DFT results

Crystal; System; Method; Remark; C44 [GPa]; C55 [GPa]; C66 [GPa]
polar orthorhombic HfO2 (space group Pca2_1) with 3.12% of the cations replaced by La and 1.56% of the anions replaced by H; fully relaxed, one Hf31LaO63H special quasirandom structure (SQS), single-domain, x_1 along the long axis and x_3 along P, with P referenced to fluorite; HSE06; not checked against measurements; 98; 87; 129
polar orthorhombic ZrO2 (space group Pca2_1) with 3.12% of the cations replaced by Y and 1.56% of the anions replaced by H; fully relaxed, one Zr31YO63H special quasirandom structure (SQS), single-domain, x_1 along the long axis and x_3 along P, with P referenced to fluorite; r²SCAN+rVV10; not checked against measurements; 86; 87; 122
Ca,Nb-codoped polar orthorhombic HfO2 (Pca2₁) with 6.25% Ca and 12.5% Nb on the cation sites; fully relaxed, one Hf26Nb4Ca2O64 special quasirandom structure (SQS), single-domain, x_1 along the long axis and x_3 along P, with P referenced to fluorite; PBEsol; "not checked against measurements; linear only in small strains"; 80; 78; 118
Sc,Mo-codoped polar orthorhombic ZrO2 (Pca2₁) with 12.5% Sc and 6.25% Mo on the cation sites; fully relaxed, one Zr26Sc4Mo2O64 special quasirandom structure (SQS), single-domain, x_1 along the long axis and x_3 along P, with P referenced to fluorite; LDA; not checked against measurements; 81; 81; 115
polar orthorhombic (Pca2_1) Hf0.5Zr0.5O2, Sr on 3.12% of cation sites, compensating O vacancies on 1.56% of O sites, uncompensated O vacancies on 3.12% of O sites; fully relaxed, one Zr16Hf15SrO61 special quasirandom structure (SQS), single-domain, x_1 along the long axis and x_3 along P, with P referenced to fluorite; PBEsol; not checked against measurements; 78; 77; 112
La,W-codoped polar orthorhombic ZrO2 (Pca2₁) with 12.5% La and 6.25% W on the cation sites; fully relaxed, one Zr26La4W2O64 special quasirandom structure (SQS), single-domain, x_1 along the long axis and x_3 along P, with P referenced to fluorite; HSE06; not checked against measurements; 66; 46; 82